Calculated properties

vacant O site near the amorphous HfO2/monolayer WS2 interface, 3.2 Å into the amorphous HfO2 from interface 1, total charge 0, reaction: among the atoms of the O vacancy + H2, a step that breaks Hf-H and forms Hf-H / HISS (remark: one path at one site in one model; a more direct path may be much lower; the start was held apart, and is no minimum; a doubtful saddle; no saddle lies above both ends; not checked against measurements) / forward barrier 0.00 eV
dangling bond on Si back-bonded to one Ge, one O and one Si near the interface between SiO2 and Si0.5Ge0.5(001) strained to the Si lattice, 0.7 Å into the Si0.5Ge0.5 from interface 2, total charge -1, reaction: Si-H + H in a bond of the channel → bare Si + H2 / DFT-r2SCAN (remark: one path at one site in one model; the bonds that change differ from those named; the same calculation in HSE06 missed its lab check) / forward barrier 1.13 eV
a Si dangling bond (backed by three C) near the interface of SiO2 on the polar faces of 4H-SiC, 0.8 Å into the 4H-SiC from interface 1, the Si face, (0001), of 4H-SiC against SiO2, total charge 0, reaction: Si-H + H′2 → Si-H′ + HH′ / RPBE (remark: one path at one site in one model; an end point may not be fully relaxed; the reactants have a lower arrangement; the same calculation in HSE06 missed its lab check) / forward barrier 2.52 eV
missing O atom near the interface of an Al2SiO5 film on GaN(0001), 3.0 Å into the amorphous Al2SiO5 from interface 1, the Ga face, (0001), of GaN against Al2SiO5, total charge +1, reaction: H in the O vacancy → the vacancy + H on a nearby anion / DFT-r2SCAN (remark: one path at one site in one model; not checked against measurements) / forward barrier 1.99 eV
unbroken Si-O bond near the HfO2-on-Si(001) interface, 0.1 Å into the Si from interface 2, the lower (001) face of Si against HfO2, total charge 0, reaction: Si-O + H2 → Si-H + H-O / DFT-HSE06 (remark: one path at one site in one model; not checked against measurements) / forward barrier 2.34 eV
Ga dangling bond with two As and one O back-bond near the Al2O3/cation-terminated In0.5Ga0.5As(001) interface, 0.5 Å into the In0.5Ga0.5As from interface 1, the upper cation-terminated (001) face of In0.5Ga0.5As against Al2O3, total charge -1, reaction: Ga-H → H in one of that atom's back bonds / DFT-r2SCAN (remark: one path at one site in one model; the bonds that change differ from those named; a carrier stays in the bands, so the reacting atoms have another charge; not checked against measurements) / forward barrier 1.34 eV / reverse barrier 0.05 eV / reaction energy (final less initial state) 1.29 eV
near-interface Ga dangling bond with three N back-bonds at SiO2 on both polar faces of GaN, 0.7 Å into the GaN from interface 1, the Ga face, (0001), of GaN against SiO2, total charge 0, reaction: Ga• + NH3 → Ga-NH2 + H / RPBE (remark: one path at one site in one model; the released atom ends up bonded, not free; only one step of a longer route, starting from an intermediate; not checked against measurements) / forward barrier 1.45 eV / reverse barrier 0.27 eV / reaction energy (final less initial state) 1.18 eV
threefold-coordinated Ge with two Si and one Ge neighbours and an unpaired dangling bond, near SiO2 on relaxed Si0.25Ge0.75(001), 0.9 Å into the Si0.25Ge0.75 from interface 1, total charge 0, reaction: Ge• + H2O → Ge-OH + H / LC-ωPBE (remark: one path at one site in one model; the released atom ends up bonded, not free; not checked against measurements) / forward barrier 1.29 eV